Simulation summary

Sr5AsP7 [Cm, monoclinic] / mTASK / calculated smallest direct gap: 2.405 eV
radium gold indium oxide (Ra2AuInO4) [P4/mmm, tetragonal], +1.5% (110) biaxial strain / HSE06 hybrid DFT / strain perpendicular to the (110) plane: -0.986 %
zinc indium gallium sulfide (ZnInGaS4) [I-4, tetragonal] / r2SCAN meta-GGA / me*: 0.22 mₑ
Cd3Hg2Se5 [I-4m2], +2% uniaxial strain along [100] / GGA-PBEsol / lowest optical-branch frequency at the BZ center (negative for an imaginary mode): 21.50 cm⁻¹
manganese nickel oxide (MnNiO2) [Cmmm, orthorhombic] / r2SCAN meta-GGA (remark: doubtful; without LO-TO splitting) / highest optical phonon frequency at Γ: 515 cm⁻¹
Ba-Ni-Cu compound BaNi3Cu2 [P6/mmm, hexagonal] / LAK / density of states within about 0.2 eV of the Fermi energy: 0.869 states/eV per atom
Ag3SbS2Se2 [C2, monoclinic] / PET-OMAD-S (machine-learned potential) / volume: 24.9 Å³ per atom
magnesium zinc oxide (MgZnO2) [P3m1, trigonal] / WC (remark: doubtful: it includes the strain energy of another functional's geometry) / formation enthalpy: -2.07 eV atom⁻¹
Al3B2NAs4 [R3m] / GGA-PBEsol / calculated bandgap: 0.00 eV
Pb4SnS3Se2 [Imm2, orthorhombic], -3% (100) biaxial strain / GGA-PBEsol / lowest optical-branch frequency at the BZ center (negative for an imaginary mode): -39.35 cm⁻¹
CsCl-type PdAl, +2.4% (001) biaxial strain / PET-MAD-S 1.6 (machine-learned potential) / volume: 14.4 Å³ per atom
Ta4CO [C2/m], on the lattice of Ta4CN / GGA-PBEsol / lowest optical-branch frequency at the BZ center (negative for an imaginary mode): 53.50 cm⁻¹